Simulation summary

TlCeTeS (space group R3m); r2SCAN+rVV10 shifted to the HSE06 gap; calculated E_onset − Eg 0.79 eV; photon energy at which the direct absorption coefficient reaches 10 μm⁻¹ 4.33 eV; absorption coefficient at 589 nm from direct transitions 0.00 per μm; limiting efficiency of a 0.5-micrometre-thick solar cell based on the direct absorption spectrum 3.7 %
La3Ga3Si (space group Imm2); r2SCAN; total magnetic moment per atom 0.15 μB/atom
AuSn4As2 (space group P-1); r2SCAN+rVV10; resistivity × MFP, worst axis 20.3 ×10⁻¹⁶ Ω m²
Cs2ZnSiO4 (space group Cmc2_1); r2SCAN; me* 0.41 m_0